{"formula": "ZrSiO4 in the amorphous state", "case": "one H2 molecule, at one cell's bottleneck, in a ring of 3 Zr, 3 Si and 6 O atoms, centred 1.27 Å from the nearest atom of the undisturbed glass, closest contact H to O 1.94 Å", "xc": "r²SCAN on r²SCAN+rVV10 geometries", "remark": "not checked against measurements; a learned potential made the glass; bonds of the glass change", "permeation barrier (highest point on the lowest-barrier path through the glass, relative to the free gas) [eV]": 1.41, "energy barrier for diffusion along the easiest path through the glass (highest point minus lowest-energy site) [eV]": 1.36}
{"formula": "reaction Al(C2H5)3* → Al(C2H5)2* + C2H5* on Al-terminated RuAl(100) precovered with 1.9 dmbd per nm²", "case": "1.61 nm² cell, dmbd: 2,3-dimethylbutadiene", "xc": "rev-vdW-DF2", "remark": "this method missed its lab check on clean surfaces' barriers; the layer rearranges into a higher form than its reference, and a lower one may exist; the clean surface's cell may differ in width", "change in transition-state energy from the clean surface, with both energies relative to the gas [eV]": 1.45}
{"formula": "zincblende indium monophosphide", "sg": "F-43m", "case": "v_P-Si_In complex, charge 0, Cs symmetry, local vibrational mode: the 2nd highest of 6", "xc": "RPBE at r²SCAN's lattice", "harmonic wavenumber for a supercell of 64 lattice sites with single-k-point sampling [cm-1]": 376}
{"formula": "hydrogen loss from adsorbed CH3CH2OH (CH3CH2OH* → CH3CH2O* + H*) on the Ir(111) slab carrying 1.9 preadsorbed C5H4Me groups per nm²", "case": "surface cell area 1.61 nm²", "xc": "harmonic transition-state theory on optB88-vdW//rev-vdW-DF2", "remark": "the same calculation in rev-vdW-DF2 missed its lab check on clean surfaces' barriers; any barrier to entering the layer is left out", "log10 of the probability of reaction per impinging gas molecule at 300 °C, provided the layer does not block it": -2.3}
{"formula": "bare Ge(100)-p(2×2), buckled-dimer reconstruction", "case": "reaction SiH2Cl2 → SiH2Cl* + Cl* (dissociative adsorption), 1.28 nm² surface cell", "xc": "HSE06-D3(BJ)//r²SCAN+rVV10", "remark": "not checked against measurements", "energy of adsorption before reaction, with negative values for bound states [eV]": -0.60, "reaction energy relative to the separated reactants [eV]": -1.53, "reaction energy relative to the separated reactants, product at the best site found [eV]": -1.72}
{"formula": "CuAu-ordered GaAlAs2", "sg": "P-4m2", "case": "Pd on Ga's site, an ordered alloy", "xc": "DD-RSH-CAM", "upper limit of the stable charge-state range [e]": 1, "q_min (lowest stable charge state) [e]": -2}
{"formula": "α-cristobalite SiO2(101) with 4.9 single silanols per nm²", "case": "band of the symmetric C-H stretch of CH3 bonded to O (2 modes per cell) at the reacting site after the step O-Hf(OMe)3* + H2S → O-Hf(OMe)2(SH)* + MeOH (earlier: Hf(OMe)4 monomer binds at O-H and loses OMe as MeOH), 1.6 nm² cell", "xc": "rev-vdW-DF2", "remark": "such values missed their lab check in r2SCAN+rVV10; the product may have lower forms", "mean harmonic wavenumber weighted by IR intensity [cm-1]": 2910}
{"formula": "structurally distorted (100)-oriented cubic TaN with a bare surface", "case": "N atom (bonded to 2 C and Zr, and to Ta of the surface; N-C 1.47 to 1.48 Å, N-Zr 2.33 Å, N-surface Ta 2.33 Å; one of 2 alike) of intact adsorbed Zr(NEtMe)4, adsorbed at an areal density of 0.65/nm²", "xc": "r²SCAN ΔSCF on r²SCAN+rVV10 geometries", "remark": "not checked against measurements; the thin slab distorts; the surface is metastable, as it has a lower form; the slab is probably too thin, so it may be 0.4 eV off; the hole is probably overscreened in this small cell", "core-level N 1s binding-energy shift (relative to N bonded to 2 C and Zr in gaseous Zr(NEtMe)4, after adding the adsorbate-free surface's work function) [eV]": -0.29, "final-state (screening) part of the N 1s shift (relative to N bonded to 2 C and Zr in gaseous Zr(NEtMe)4, after adding the adsorbate-free surface's work function) [eV]": -1.84}
{"formula": "amorphous oxide with a metal composition of In:Ga:Zn = 3:1:2", "case": "O atom (neighbours Zn at 1.86 Å (which has 4 O), Zn at 1.95 Å (4 O), Zn at 1.99 Å (4 O), In at 2.45 Å (4 O); 3.61 Å from the defect) at an O vacancy with one H 2.1 Å away (charge -1; as H on metal; the missing O was bonded to 3 In; the metals nearest to the vacant site are In at 1.8 Å, In at 2.1 Å, In at 2.5 Å, In at 3.7 Å and In at 3.7 Å)", "xc": "HSE06 on r²SCAN geometries", "remark": "such values missed their lab check; a learned potential made the glass; the structure isn't a minimum in HSE06; it may ionize in a larger cell; metals trap two of the electrons, and in HSE06 such forms are almost never as stable as charge +1", "oxygen-17 quadrupolar coupling C_Q [MHz]": 1.86, "electric field gradient asymmetry parameter": 0.59}
{"formula": "bare TiN(100)", "case": "C atom (in CH3; bonded to 3 H, and to Ti of the surface) of the adsorbed product of the step AlMe2(OiPr) → AlMe(OiPr)* + Me*, coverage 0.86 per nm²", "xc": "PBEsol ΔSCF on r²SCAN+rVV10 geometries", "remark": "its lab check passed, but had no case like this; the program warned about the relaxation's electronic state; the product may have lower forms; the hole is probably overscreened in this small cell", "BE(C 1s) relative to the Fermi edge with single-line experimental calibration [eV]": 283.18}
{"formula": "amorphous ternary oxide containing gallium and zinc in a mole ratio of 1 to 1", "case": "Zn atom (bonded to 4 O; 3.85 Å from the defect) at an O vacancy holding one H (charge -1; as H on metal; the missing O was bonded to 2 Ga and 1 Zn; nearest metals Ga at 1.4 Å, Ga at 2.0 Å, Zn at 2.0 Å, Ga at 3.3 Å and Ga at 3.5 Å)", "xc": "r²SCAN", "remark": "such values missed their lab check; a learned potential made the glass; metals trap two of the electrons; includes a lasting rearrangement of the glass", "nuclear quadrupole coupling constant C_Q of ⁶⁷Zn [MHz]": -28.7, "electric field gradient asymmetry parameter": 0.61}
{"formula": "H/Si(111) at a coverage of one H on every top-layer Si atom", "case": "etch step (*Si)3Si• + ClF3(g) → (*Si)3SiF + ClF2(g) (the dangling bond taking F from ClF3), 1.15 nm² surface cell", "xc": "RPBE//r²SCAN+rVV10", "remark": "not checked against measurements; a structure isn't fully relaxed; other bonds change too", "energy of the separated products relative to the separated reactants [eV]": -3.58}
{"formula": "hydroxylated α-Al2O3(0001), with 5.1 terminal OH and 5.1 bridging OH per nm²", "case": "reaction O-H* + SiH(NMe2)3 → O-SiH(NMe2)2* + HNMe2 (first ligand exchange), 1.37 nm² cell", "xc": "rev-vdW-DF2//r²SCAN+rVV10", "remark": "r2SCAN+rVV10 missed its lab check on barriers; a lower path may exist", "ΔE‡ (from the adsorbed state) [eV]": 0.97, "transition-state energy relative to the separated reactants [eV]": 0.08, "Ea,rev (from adsorbed products) [eV]": 1.45, "overall barrier height, largest energy difference between any state and a later, higher one, counting desorption [eV]": 0.97}
{"formula": "O interstitial near the amorphous Al2O3/amorphous InGaZnO4 interface", "case": "6.0 Å into the amorphous InGaZnO4 from interface 2, bonded to 2 O at charge +2, bonded to 1 Ga + 3 In + 1 Zn at charge -2, Fermi level at the VBM of amorphous InGaZnO4, against O2 molecules", "xc": "HSE06", "remark": "one site in one model; the defect moves or rebonds away from this site; not checked against measurements", "E_form(q = 0) [eV]": 1.11}
{"formula": "substitutional In on an Hf site near the amorphous HfO2/amorphous InGaZn4O7 interface", "case": "distance to interface 2 = 0.6 Å, in a-HfO2, O coordination number 7", "xc": "HSE06", "remark": "one site in one model; a metastable level; involves a charge at which the stack's own anions bond to each other; not converged with the cell's size; this method missed its lab check; includes rebonding", "1D configuration coordinate offset ΔQ, charge states +1/0 [amu^½ Å]": 8.7}
{"formula": "the aqueous equilibrium [Au(SO4)(H2O)]⁻ ⇌ [Au(SO4)(OH)]²⁻ + H⁺", "case": "ligand, in any protonation state: sulfate", "xc": "DLPNO-CCSD(T)/CBS//B3LYP-D4 plus ωB97M-V/SMD solvation with no outer waters and a literature proton hydration energy", "remark": "the same calculation in ωB97M-V/SMD missed its lab check; the method's mean absolute error on like measurements is 4.4 log units", "pK_a at 25 °C": 6.0}
{"formula": "m-zirconium(IV) oxide", "case": "N_O-N_O complex, charge +2, spin 1, on the O site with 3 Zr at a mean 2.09 Å and the O site with 3 Zr at a mean 2.09 Å, about C1 symmetry, nucleus: Zr with 6 O at 2.03 to 2.31 Å and 1 N at 2.35 Å, 3.13 Å from the atom with the most spin", "xc": "HSE06", "remark": "the ground state is unsure", "⁹¹Zr nuclear quadrupole coupling constant (NQCC) [MHz]": -30.1, "asymmetry parameter η": 0.88, "atomic spin population (Voronoi partitioning) [electrons]": 0.051, "s contribution to the site's PAW-sphere spin magnetisation [electrons]": 0.009, "site-projected net spin of p character (PAW sphere) [electrons]": 0.004, "Nd↑ − Nd↓ in the atom's PAW sphere [electrons]": 0.030}
{"formula": "OH-terminated β-Ga2O3(010) with 5.8 terminal OH/nm² plus 5.8 bridging OH/nm²", "case": "reaction O-H* + Ti(NMe2)4 → O-Ti(NMe2)3* + HNMe2 (first ligand exchange), 1.37 nm² surface cell", "xc": "rev-vdW-DF2//r²SCAN+rVV10", "remark": "not checked against measurements", "energy of adsorption before reaction, with negative values for bound states [eV]": -0.93, "overall reaction energy, from separated reactants to separated products [eV]": -1.18, "reaction energy at the most stable site found, from separated reactants to separated products [eV]": -1.15, "reaction energy excluding product desorption (separated reactants to adsorbed products) [eV]": -1.57, "energy required to desorb the gaseous product [eV]": 0.39}
{"formula": "diffusion of the pair of substitutional P and a vacancy on Al sites along the coincidence interface of Al3Sc(111) with Ti-terminated TiN(111)", "case": "lattices matched 1:4 by surface cells, in-plane rotation 0°, TiN lattice strained to fit by -3.4% and -3.4%", "xc": "r²SCAN", "remark": "this method missed its lab check; an idealized interface", "[10-1] migration barrier [eV]": 1.57, "[-12-1] migration barrier [eV]": 1.57, "excess migration barrier over bulk for the easiest direction [eV]": 0.28, "migration barrier in the easiest direction minus the bulk's, plus the segregation energy [eV]": -0.32}
{"formula": "amorphous In-Zn oxide (In:Zn = 1:3)", "case": "Zn atom (neighbours O at 1.94, 1.96, 2.03 and 2.19 Å; nearest metal Zn at 3.08 Å; 7.52 Å from the defect) at an O vacancy holding one H (charge 0; as H on metal; the missing O was bonded to 2 In and 2 Zn; nearest metals In at 2.0 Å, Zn at 2.1 Å, Zn at 2.3 Å, In at 2.6 Å and Zn at 2.7 Å)", "xc": "HSE06 on r²SCAN geometries", "remark": "a learned potential made the glass; it may ionize in a larger cell; this form is never the stable one in HSE06", "atomic s spin population ρs in the PAW sphere [electrons]": 0.004, "spin-up minus spin-down p occupancy of the atom's PAW sphere [electrons]": 0.003, "d component of the site-projected spin magnetisation (PAW sphere) [electrons]": 0.001}
{"formula": "monoclinic hafnium(IV) oxide", "case": "S_O-Ca_Hf complex, charge -1, spin 1/2, on the O site with 3 Hf at a mean 2.08 Å, about C1 symmetry, nucleus: O with 3 Hf at 2.08 to 2.15 Å, 2.57 Å from the atom with the most spin", "xc": "HSE06", "remark": "this charge is never the stable one; the sign means little, as η is near 1", "oxygen-17 quadrupole coupling constant (QCC) [MHz]": -1.40, "asymmetry parameter η": 0.93}
{"formula": "amorphous oxide with a metal composition of In:Ga:Zn = 3:1:1", "case": "O atom (bonded to 4 In; 3.23 Å from the defect) at interstitial H (charge -1; as H on metal; nearest metals In at 1.7 Å, Ga at 2.4 Å, Ga at 2.9 Å, In at 2.9 Å and In at 3.2 Å)", "xc": "LAK on r²SCAN geometries", "remark": "such values missed their lab check; a learned potential made the glass; usually not the lowest form at this charge; the sign means little, as η is near 1", "oxygen-17 quadrupolar coupling C_Q [MHz]": 1.61}
{"formula": "the reaction Rh(CH2CHCH2)(CO)2* + O* → Rh(CO)2* + CH2CH(CH2)O* on Rh(211) precovered with 7.5 O per nm²", "case": "1.07 nm² cell", "xc": "r²SCAN+rVV10//rev-vdW-DF2", "remark": "the same calculation in rev-vdW-DF2 missed its lab check on clean surfaces' barriers; the layer rearranges into a higher form than its reference, and a lower one may exist; the barrier may be too low, as DFT didn't follow the whole path; DFT didn't follow the whole path; the slab's lower magnetic state isn't used", "reaction barrier referenced to the separately adsorbed reactants [eV]": 1.75}
{"formula": "wurtzite AlN", "sg": "P63mc", "case": "O on N's site next to Zn on Al's site, charge 0, atom: O with 3 Al at 1.87 to 1.88 Å and 1 Zn at 2.25 Å, part of the defect", "xc": "r²SCAN", "ground-state q_Bader(O) [e]": -1.68}